Task: estimate the GGA-PBEsol result for Rh$_5$NiAl$_4$ (P4/mmm).
Answer: DOS within ~0.4 eV of E$_F$ 0.573 states/eV per atom, spin polarisation near the Fermi level -37.72 % and highest spin moment of any atom 0.828 Bohr magnetons

Q: What does MS0 give for Zr$_2$Ti$_2$N$_3$(001) surface (C2/m) (thickness t = 15.3 Å)?
A: The work function Φ is 3.5 eV.

Q: What does MACE-MPA-0 (machine-learned potential) give for SrZnF$_4$(001) surface (I4$_1$/a) (thickness t = 8.7 Å)?
A: The surface formation energy is 0.4 J m⁻².

Task: estimate the HSE result for a neutral Li interstitial in V5O12 (P1) (34-atom cell, O-rich).
Answer: E$_{form}$ -3.7 eV

Task: estimate the HSE result for the point defect Mo$_\text{W}$ (3-fold site) in Nb$_2$WAlC$_2$ (P3m1) (sublattice concentration 1/8) (remark: doubtful: the cells may differ in a second way, such as a distortion that only some of them made, so their differences needn't come from the stated change).
Answer: substitution energy E$_{sub}$ -0.4 eV

Task: estimate the r²SCAN result for the neutral point defect V$_\text{N}$ (site 2 of 2) in Ga$_3$N$_2$P (R3) (vs. pure elements, 24 atoms/cell).
Answer: E$_{form}$ 2.3 eV

Q: What does r²SCAN give for the point defect Cu$_\text{Ag}$ in Ba$_4$AgIn (P4/mmm) (sublattice concentration 1/4)?
A: The lattice constant a is 4.187 angstrom, the lattice parameter c is 15.76 angstrom, the average bond length at the dopant site (8 nearest neighbors) is 3.483 angstrom and the per-atom volume change ΔV/V$_0$ is -0.833 %.

Task: estimate the r2SCAN+SOC result for the (311) surface of L12 TiIr3 (Pm-3m) (3.5 Å film).
Answer: DOS within ~0.2 eV of E$_F$ 1.080 states/eV per atom

Q: What does HSE give for the (10-11) surface of Ta6Co7 (R-3m) (8.2 Å film)?
A: The work function Φ is 4.1 eV.

Task: estimate the SOGGA result for a neutral C vacancy in Nb4V2CN5 (P3m1) (48-atom cell).
Answer: DOS within ~0.4 eV of E$_F$ 0.386 states/eV per atom

Task: estimate the r2SCAN+D3(BJ)-ATM result for ζ-V$_4$C$_3$(10$\bar{1}$1) surface (thickness t = 5.0 Å).
Answer: work function Φ 4.8 eV

Q: What does GGA-PBEsol give for the point defect P$_\text{Te}$ (site 3 of 6) in Cd$_4$Zn$_3$SeTe$_6$ (R3m) (sublattice concentration 1/18)?
A: The substitution energy E$_{sub}$ is 1.1 eV.

Task: estimate the HSE result for Pt$_2$Cu$_5$Ge(100) surface (Pbam) (thickness t = 5.2 Å).
Answer: calculated electronic band gap 0.0 eV

Q: What does GGA-PBEsol give for the point defect Se$_\text{B}$ in AlB2-type manganese diboride (sublattice concentration 1/16)?
A: The DOS within ~0.4 eV of E$_F$ is 0.445 states/eV per atom, the spin polarisation near the Fermi level is -0.30 %, the net magnetic moment of the simulation cell (spin only) is 0.177 Bohr magnetons and the highest spin moment of any atom is 2.080 Bohr magnetons.

Task: estimate the PET-MAD-S 1.6 (machine-learned potential) result for LiTaIrAl (F-43m).
Answer: bulk modulus K 185 GPa

Q: What does HSE give for the point defect Sc$_\text{Ta}$ in α-tantalum hemicarbide (P$\bar{3}$m1) (sublattice concentration 1/18)?
A: The substitution energy E$_{sub}$ is 0.7 eV.